First-principles data

Rb₃NpF₆ in P2₁/c | HSE | calculated Eg 2.43 eV